According to DFT (r2SCAN), H at an interstitial site in amorphous Ga-Sn oxide (Ga:Sn = 1:1 at. ratio) (remark: a learned potential made the glass; not checked against measurements; some of its traps are shallow in r2SCAN, and may ionise in a larger cell) has a standard deviation over sites of the energy as a hydroxyl beside two trapped electrons less that as a hydride (charge -1) of 0.46 eV.